[r²SCAN] a-InGaZnO4, O atom (bonded to 1 In, 2 Ga and 1 Zn at 1.88 to 2.14 Å), defect-free, quenched sample 8 (remark: such values missed their lab check; a learned potential made the glass): ¹⁷O C_Q = -1.98 MHz, quadrupole asymmetry parameter η = 0.60